Computed values

* ordered EuGa0.5Al1.5 [#166], -2.25% biaxial strain in the (0001) plane: PBEsol lattice constant a 5.449 Å, lattice constant c 13.96 Å, density 6.309 g/cm³, mean distance to the nearest neighbour 2.895 Å, shortest distance from Eu to its first shell of neighbours 3.194 Å, longest distance from Eu to its first shell of neighbours 3.550 Å